Formula & Space group & Case & Functional & Result \\
\hline
Y0.35In0.65TaO4 & P2/c & random alloy & DFT-HSE06 & band gap to the lowest conduction state at the zone centre (Γ) 5.63 eV; band gap to the lowest conduction band at (0, 0.5, 0) on the Brillouin zone boundary 5.64 eV; separation between the VBM and the conduction-band edge close to wave vector (0.28, 0.37, −0.37) 5.81 eV; separation between the VBM and the conduction-band edge close to wave vector (0.28, 0.48, −0.26) 5.81 eV; separation between the VBM and the conduction-band edge close to wave vector (0.27, 0.29, 0.29) 6.05 eV; separation between the VBM and the conduction-band edge close to wave vector (0.34, 0.5, 0.36) 6.20 eV \\
(40$\bar{1}$) monoclinic C$_{9}$H$_{6}$CoN$_{6}$O$_{2}$ surface & C2/m, no. 12 & top layer N (out of C$_{2}$H$_{4}$N), then 3 N (out of C$_{2}$N$_{3}$), 2 C (out of C$_{2}$N$_{3}$), H$_{2}$N, N, 2 O, C, C$_{2}$H$_{4}$ (out of C$_{2}$H$_{4}$N) and 2 C & r2SCAN+rVV10 & surface energy per unit area 0.3 J/m2 \\